Simulation summary

pristine C54 TiSi2(001), Br atom (bonded to Ti of the surface; one of 2 alike) of reacted Br2 (split into 2 × Br (on Ti)), coverage 0.64 per nm² | r2SCAN on r2SCAN+rVV10 geometries (remark: the thin slab distorts; the surface is metastable, as it has a lower form; other products may be lower) | ground-state Bader charge of Br -0.59 e | Br Bader charge (core-hole state, incl. hole charge) 0.01 e | number of electrons gained by the adsorbate on core-hole formation from Bader analysis, which overestimates the charge transfer 0.44
Ir(111)-(2×2)-O (θ = 1/4, fcc sites), Br atom (in Br3Ti; bonded to Ti) of reacted TiBr4 (split into Br3Ti (on Ir and O) and Br (on Ir)), coverage 0.98 per nm² | r2SCAN on r2SCAN+rVV10 geometries (remark: other products may be lower) | ground-state Bader charge of Br -0.52 e | Br Bader charge (core-hole state, incl. hole charge) 0.06 e | number of electrons gained by the adsorbate on core-hole formation from Bader analysis, which overestimates the charge transfer 0.74
excess bromine atom in a-Ti35Si22N43, in one cell, at the most stable site, with nearby atoms Ti 2.52, Ti 2.63, Ti 2.69, Ti 2.71 Å away | r²SCAN (remark: a most stable site has a host atom moved to another place, and a lower one may have been missed; a learned potential made the glass) | net Bader charge of the bromine atom -0.66 e | approximate volume change per added Br atom 26.4 Å³ | Br-induced change in total cell magnetization -0.63 Bohr magnetons | displacement of the most displaced host atom (N) 4.26 angstrom
IrSi (iridium monosilicide) (Pnma, #62), bound Br–vacancy pair, with the vacancy on the Si site,, Br next to 6 Ir and 4 Si | r²SCAN | Br Bader charge -0.17 e | Br Bader volume 16.6 Å³
TiAl3 (titanium trialuminide) (I4/mmm, #139), bound Br–vacancy pair, with the vacancy on the Ti site,, Br next to 3 Ti and 9 Al, one Al atom moved from its own site to a site of Ti | r²SCAN | Br Bader charge -1.01 e | Br Bader volume 21.3 Å³